{"compound": "HfS", "space_group": "I41md", "system": "(110) surface, 8.3 Å film", "method": "DFT-HSE06", "calculated band gap [eV]": 0.2}